First-principles data

Calculations on the cubic zirconium carbide (100)/monoclinic hafnium triselenide (001) interface with r2SCAN+rVV10 with HSE06 band edges (remark: this method failed a lab check: a barrier's change between two metals on one substrate) yield an E_c − E_F at the interface of 0.465 eV and an E_F − E_v at the interface of 0.362 eV.

With r2SCAN+rVV10 with HSE06 band edges, we obtain for a phosphorene/lead iodide van der Waals heterostructure (remark: this method failed a lab check: barrier for holes) a ΔE_v (PbI2 relative to phosphorene) of -1.41 eV.

With r2SCAN with HSE06 band edges, we obtain for yttrium monosilicide/CdZnTe2 (001) (remark: this method failed a lab check: a barrier's change between two contacts on one III–V crystal; this method failed a lab check: a barrier's change between two nitrides or other such compounds on Si or Ge) an E_c − E_F at the interface of 0.929 eV and an E_F − E_v at the interface of 0.548 eV.

With r²SCAN, we obtain for amorphous SiO2/HfO2 with an oxide layer of 75% Ti and 25% Y (remark: a learned potential made the glass) a threshold voltage shift of -0.105 V, an added thickness of 2.47 Å and an energy per cation with respect to the bulk crystalline oxide of 0.044 eV.

Calculations on germanium/cadmium sulfide (substrate: MgS0.6875Se0.3125(110)) with HSE06 + SOC (remark: this method failed a lab check: barrier for electrons) yield a ΔE_c (CdS relative to Ge) of -0.243 eV. In the lab, the interface of Ge with CdS shows a conduction band offset of 0 eV (in size, amorphous Ge on cleaved CdS, photoemission).

With r2SCAN+rVV10, we obtain for cubic lutetium monosulfide (100) on an orthorhombic palladium diselenide (001) substrate (remark: this method failed a lab check: work of separation) a work of separation per unit area of 1.67 J m-2.

With r2SCAN with HSE06 band edges, we obtain for PtSi on Si(110), with segregated In (remark: this method failed a lab check: a barrier's change on adding atoms) an E_c − E_F at the interface of 0.654 eV and an E_F − E_v at the interface of 0.465 eV.

Calculations on tetragonal tantalum dioxide (100) on a rhombohedral magnesium cyanamide (11-20) substrate, lattice match 4 with r2SCAN+rVV10 (remark: this method failed a lab check: work of separation) yield a work of separation per unit area of 1.07 J m-2.

With r2SCAN+rVV10, we obtain for platinum (110)/zirconium diselenide monolayer (remark: the sheet didn't stay whole) an energy per unit area to separate the interface into unrelaxed slabs of 1.96 J m-2, an interlayer spacing at the contact of 2.14 Å, a contact work function of 5.46 eV and a change in E_vac after adding the 2D layer of -0.291 eV.

Calculations on the magnesium oxide (110)/tin (100) interface with r2SCAN+rVV10 with HSE06 band edges yield an E_c − E_F at the interface of 2.92 eV.

Calculations on PbI2 on PtSeS with HSE06 with r2SCAN's spin-orbit shift yield a calculated band gap E_g of PtSeS of 2.11 eV and a calculated band gap E_g of PbI2 of 2.54 eV.

Calculations on Ia-3 Gd2O3(110) on I-42d ZnSiAs2(110) with r2SCAN+rVV10 with HSE06 band edges (remark: 4f levels left out) yield a ΔE_v (Gd2O3 relative to ZnSiAs2) of -3.31 eV and a ΔE_c (Gd2O3 relative to ZnSiAs2) of 0.386 eV.

With r2SCAN+rVV10 with HSE06 band edges, we obtain for the cubic calcium (111)/cubic ruthenium monosilicide (100) interface (remark: this method failed a lab check: a barrier's change between two metals on one substrate) an E_c − E_F at the interface of 0.432 eV and an E_F − E_v at the interface of 0.264 eV.

Calculations on orthorhombic barium zinc oxysulfide (011)/cubic gallium arsenide (111)A, lattice match 3 with r2SCAN+rVV10 with HSE06 band edges yield a ΔE_v (BaZnOS relative to GaAs) of -1.51 eV and a ΔE_c (BaZnOS relative to GaAs) of 0.565 eV.

With r2SCAN+rVV10, we obtain for the N-terminated ditantalum nitride (−12−11)/lead (111) interface an interface separation energy of 1.52 J m-2, a min(W_sep, 2γ_metal) of 0.931 J m-2, a contact angle of 0 degrees and a metal–substrate distance of 1.81 Å.

With r2SCAN+rVV10, we obtain for Amm2 KNbO3(010) on Fm-3m Mg2Ge(110), fit 2 a work of separation per unit area of 1.35 J m-2, a minimum atom–atom distance between film and substrate of 1.94 Å and a dipole-induced potential shift at the interface of 0.146 eV.